First-principles data

- elementary step MoO2Cl2* → MoO2Cl* + Cl* on Cl-covered Mo(110) with 5.3 preadsorbed Cl atoms per nm², A = 1.12 nm²: harmonic transition-state theory on optB88-vdW//rev-vdW-DF2 (remark: the same calculation in rev-vdW-DF2 missed its lab check on clean surfaces' barriers; the layer rearranges into a higher form than its reference, and a lower one may exist; an adsorbed state may be short-lived; it may split as it lands; may be too fast, as any rise to the separated fragments isn't counted) log10 of the forward rate coefficient in s⁻¹ at 200 °C 10.7, log10 of the forward rate coefficient in s⁻¹ at 300 °C 11.1, log10 of the forward rate coefficient in s⁻¹ at 400 °C 11.3
- reaction AlH3(N(CH3)3)* → AlH2(N(CH3)3)* + H* on Ir(111) precovered with 11.6 F per nm², A = 1.03 nm²: harmonic transition-state theory on r2SCAN+rVV10//rev-vdW-DF2 (remark: the same calculation in rev-vdW-DF2 missed its lab check on clean surfaces' barriers; it may split as it lands; the saddle has no imaginary mode on a rigid slab; may be too fast, as any rise to the separated fragments isn't counted) log10 of the forward rate coefficient in s⁻¹ at 200 °C 10.6, log10 of the forward rate coefficient in s⁻¹ at 300 °C 10.9, log10 of the forward rate coefficient in s⁻¹ at 400 °C 11.1
- Al(Me-amd)(CH3)* → Al(Me-amd)* + CH3* on the Al/Rh-terminated RhAl(110) surface, Me-amd: N,N'-dimethylacetamidinate: harmonic transition-state theory on RPBE//rev-vdW-DF2 log10 of the forward rate coefficient in s⁻¹ at 200 °C 8.3, log10 of the forward rate coefficient in s⁻¹ at 300 °C 9.2, log10 of the forward rate coefficient in s⁻¹ at 400 °C 9.8, 300 °C reverse rate constant per site at unit coverages, log10(k/s⁻¹) 6.4
- the reaction SiI* + H* → HI* + Si* on Ru/Si-terminated CsCl-type RuSi(110): harmonic transition-state theory on rev-vdW-DF2 (remark: this method missed its lab check on barriers) base-10 logarithm of the per-site forward rate constant in s⁻¹ at 200 °C and unit coverages -2.0, base-10 logarithm of the per-site forward rate constant in s⁻¹ at 300 °C and unit coverages 0.6, base-10 logarithm of the per-site forward rate constant in s⁻¹ at 400 °C and unit coverages 2.5, 300 °C reverse rate constant per site at unit coverages, log10(k/s⁻¹) 10.3
- the reaction Ru(dmbd)(CO)3* → Ru(dmbd)(CO)2* + CO* on Ru(0001) precovered with 5.0 O per nm², 1.59 nm² cell, dmbd: 2,3-dimethylbutadiene: harmonic transition-state theory on optB88-vdW//rev-vdW-DF2 (remark: the same calculation in rev-vdW-DF2 missed its lab check on clean surfaces' barriers; may be too fast, as any rise to the separated fragments isn't counted) log10 of the forward rate coefficient in s⁻¹ at 200 °C 12.3, log10 of the forward rate coefficient in s⁻¹ at 300 °C 12.5, log10 of the forward rate coefficient in s⁻¹ at 400 °C 12.5, log10 of the reactive uptake coefficient at 300 °C, excluding site blocking by the layer 0.0
- reaction N(CH3)2* + NH3* → HN(CH3)2* + NH2* on N-terminated ε-TaN(10-11): harmonic transition-state theory on RPBE//rev-vdW-DF2 base-10 logarithm of the per-site forward rate constant in s⁻¹ at 200 °C and unit coverages 0.6, base-10 logarithm of the per-site forward rate constant in s⁻¹ at 300 °C and unit coverages 2.6, base-10 logarithm of the per-site forward rate constant in s⁻¹ at 400 °C and unit coverages 4.0, 300 °C reverse rate constant per site at unit coverages, log10(k/s⁻¹) 1.1
- loss of one F atom from adsorbed CF2 to the Cu(111) surface, leaving CF* and F*: harmonic transition-state theory on optB88-vdW//rev-vdW-DF2 (remark: the same calculation in rev-vdW-DF2 missed its lab check on barriers) log10 of the forward rate coefficient in s⁻¹ at 200 °C 6.3, log10 of the forward rate coefficient in s⁻¹ at 300 °C 7.5, log10 of the forward rate coefficient in s⁻¹ at 400 °C 8.4, 300 °C reverse rate constant per site at unit coverages, log10(k/s⁻¹) 4.8
- dissociation of adsorbed CH3CH2CHCH2 into adsorbed CH3CH2CHCH and an adsorbed H atom on Si-terminated PtSi(011) (axes b < a < c): harmonic transition-state theory on optB88-vdW//rev-vdW-DF2 (remark: the same calculation in rev-vdW-DF2 missed its lab check on barriers) log10 of the forward rate coefficient in s⁻¹ at 200 °C -3.4, log10 of the forward rate coefficient in s⁻¹ at 300 °C -0.5, log10 of the forward rate coefficient in s⁻¹ at 400 °C 1.5, 300 °C reverse rate constant per site at unit coverages, log10(k/s⁻¹) -0.4, log10 of the reaction probability per gas-surface collision at 300 °C -3.2
- step in which adsorbed Ti(CH3)Cl3 and adsorbed SiH3 react to give adsorbed Ti(CH3)Cl2 and adsorbed SiH3Cl on Si-terminated C54-TiSi2(111): harmonic transition-state theory on optB88-vdW//rev-vdW-DF2 (remark: the same calculation in rev-vdW-DF2 missed its lab check on barriers) base-10 logarithm of the per-site forward rate constant in s⁻¹ at 200 °C and unit coverages 0.8, base-10 logarithm of the per-site forward rate constant in s⁻¹ at 300 °C and unit coverages 2.9, base-10 logarithm of the per-site forward rate constant in s⁻¹ at 400 °C and unit coverages 4.4
- reaction Ni(Cp)* + O* → Ni* + cyclo[CH(O)CHCHCHCH]* on Ni(111): harmonic transition-state theory on RPBE//rev-vdW-DF2 (remark: the path may rise further; only an estimate, as no saddle converged) base-10 logarithm of the per-site forward rate constant in s⁻¹ at 200 °C and unit coverages -12.1, base-10 logarithm of the per-site forward rate constant in s⁻¹ at 300 °C and unit coverages -8.1, base-10 logarithm of the per-site forward rate constant in s⁻¹ at 400 °C and unit coverages -5.2, 300 °C reverse rate constant per site at unit coverages, log10(k/s⁻¹) 9.2
- NH3* + O* → NH2* + OH* step on the (100) surface of TiN with mixed N/Ti termination: harmonic transition-state theory on RPBE//rev-vdW-DF2 (remark: a lower minimum lies just before the saddle; no saddle was found on the path) base-10 logarithm of the per-site forward rate constant in s⁻¹ at 200 °C and unit coverages 11.0, base-10 logarithm of the per-site forward rate constant in s⁻¹ at 300 °C and unit coverages 11.2, base-10 logarithm of the per-site forward rate constant in s⁻¹ at 400 °C and unit coverages 11.5
- elementary step SiBrN(CH3)2* → N(CH3)2* + SiBr* over the Si termination of hexagonal MoSi2(10-11): harmonic transition-state theory on rev-vdW-DF2 (remark: this method missed its lab check on barriers; the saddle has no imaginary mode on a rigid slab; the surface itself rearranges) log10 of the forward rate coefficient in s⁻¹ at 200 °C 8.4, log10 of the forward rate coefficient in s⁻¹ at 300 °C 9.3, log10 of the forward rate coefficient in s⁻¹ at 400 °C 9.9, 300 °C reverse rate constant per site at unit coverages, log10(k/s⁻¹) 8.1
- reaction of adsorbed Co(CH2CHCH2) with adsorbed H to give adsorbed Co and adsorbed CH3CHCH2 on the Si-terminated (111) surface of CoSi2: harmonic transition-state theory on optB88-vdW//rev-vdW-DF2 (remark: the same calculation in rev-vdW-DF2 missed its lab check on barriers; the saddle is only one stage's, and another may be higher; DFT didn't follow the whole path) base-10 logarithm of the per-site forward rate constant in s⁻¹ at 200 °C and unit coverages -1.6, base-10 logarithm of the per-site forward rate constant in s⁻¹ at 300 °C and unit coverages 0.8, base-10 logarithm of the per-site forward rate constant in s⁻¹ at 400 °C and unit coverages 2.5, 300 °C reverse rate constant per site at unit coverages, log10(k/s⁻¹) 7.6
- TiF2* + H* → TiF* + HF* step on the (0001) surface of Ti5Si3 with mixed Si/Ti termination: harmonic transition-state theory on RPBE//rev-vdW-DF2 (remark: its magnetic state may differ from rev-vdW-DF2's; the program warned about an electronic state) base-10 logarithm of the per-site forward rate constant in s⁻¹ at 200 °C and unit coverages -17.3, base-10 logarithm of the per-site forward rate constant in s⁻¹ at 300 °C and unit coverages -11.8, base-10 logarithm of the per-site forward rate constant in s⁻¹ at 400 °C and unit coverages -8.0, 300 °C reverse rate constant per site at unit coverages, log10(k/s⁻¹) 12.5
- the reaction cyclo[C(CH2CH3)(SiCl)CHCHCHCH]* → cyclo[C(CH2CH3)(Si)CHCHCHCH]* + Cl* on Ni/Si-terminated NiSi(010) (axes b < a < c): harmonic transition-state theory on rev-vdW-DF2 (remark: this method missed its lab check on barriers) log10 of the forward rate coefficient in s⁻¹ at 200 °C 9.8, log10 of the forward rate coefficient in s⁻¹ at 300 °C 10.3, log10 of the forward rate coefficient in s⁻¹ at 400 °C 10.7, 300 °C reverse rate constant per site at unit coverages, log10(k/s⁻¹) 9.7
- hydrogenation of the surface acac ligand to Hacac* by CH3OH*, leaving CH3O*, on Rh(211), Hacac: acetylacetone (enol), acac: acetylacetonate: harmonic transition-state theory on r2SCAN+rVV10//rev-vdW-DF2 (remark: the same calculation in rev-vdW-DF2 missed its lab check on barriers; the slab's lower magnetic state isn't used) base-10 logarithm of the per-site forward rate constant in s⁻¹ at 200 °C and unit coverages 9.2, base-10 logarithm of the per-site forward rate constant in s⁻¹ at 300 °C and unit coverages 9.6, base-10 logarithm of the per-site forward rate constant in s⁻¹ at 400 °C and unit coverages 9.9, 300 °C reverse rate constant per site at unit coverages, log10(k/s⁻¹) 8.5
- surface reaction AlHF_ads → AlH_ads + F_ads on NiAl(110), Al/Ni termination: harmonic transition-state theory on optB88-vdW//rev-vdW-DF2 (remark: the same calculation in rev-vdW-DF2 missed its lab check on barriers) log10 of the forward rate coefficient in s⁻¹ at 200 °C 5.5, log10 of the forward rate coefficient in s⁻¹ at 300 °C 6.8, log10 of the forward rate coefficient in s⁻¹ at 400 °C 7.7, 300 °C reverse rate constant per site at unit coverages, log10(k/s⁻¹) 12.7
- the reaction CHCHN* → C2H2* + N* on Si-terminated NiSi2(111): harmonic transition-state theory on RPBE//rev-vdW-DF2 (remark: the surface itself rearranges) log10 of the forward rate coefficient in s⁻¹ at 200 °C -7.0, log10 of the forward rate coefficient in s⁻¹ at 300 °C -3.5, log10 of the forward rate coefficient in s⁻¹ at 400 °C -1.1, 300 °C reverse rate constant per site at unit coverages, log10(k/s⁻¹) 6.5
- the reaction Mo(NH2)I* → Mo(HI)(NH)* on Mo/N-terminated β-Mo2N(001): harmonic transition-state theory on r2SCAN+rVV10//rev-vdW-DF2 (remark: the same calculation in rev-vdW-DF2 missed its lab check on barriers; the program warned about an electronic state; a lower path, on which other bonds change too, may exist; the barrier may be too low, as DFT didn't follow the whole path) log10 of the forward rate coefficient in s⁻¹ at 200 °C -22.2, log10 of the forward rate coefficient in s⁻¹ at 300 °C -16.0, log10 of the forward rate coefficient in s⁻¹ at 400 °C -11.6
- the reaction cyclo[CH(SiH3)CHCHCHCH]* → (Cp)* + SiH3* on Si-terminated TaSi2(10-12): harmonic transition-state theory on RPBE//rev-vdW-DF2 (remark: an adsorbed state has a lower form, perhaps behind a barrier) log10 of the forward rate coefficient in s⁻¹ at 200 °C 11.2, log10 of the forward rate coefficient in s⁻¹ at 300 °C 11.5, log10 of the forward rate coefficient in s⁻¹ at 400 °C 11.7
- the reaction SiCl2(CH3)2* → SiCl2CH3* + CH3* on W(110): harmonic transition-state theory on rev-vdW-DF2 (remark: this method missed its lab check on barriers; a lower path, on which other bonds change too, may exist) log10 of the forward rate coefficient in s⁻¹ at 200 °C 4.4, log10 of the forward rate coefficient in s⁻¹ at 300 °C 5.7, log10 of the forward rate coefficient in s⁻¹ at 400 °C 6.6, 300 °C reverse rate constant per site at unit coverages, log10(k/s⁻¹) -7.9, log10 of the reaction probability per gas-surface collision at 300 °C -5.0
- Ti(CH2)Cl3* → TiCl3* + CH2* step on the Al-terminated (110) facet of γ-TiAl: harmonic transition-state theory on rev-vdW-DF2 (remark: this method missed its lab check on barriers; the saddle has no imaginary mode on a rigid slab) log10 of the forward rate coefficient in s⁻¹ at 200 °C 9.8, log10 of the forward rate coefficient in s⁻¹ at 300 °C 10.4, log10 of the forward rate coefficient in s⁻¹ at 400 °C 10.8, 300 °C reverse rate constant per site at unit coverages, log10(k/s⁻¹) 7.7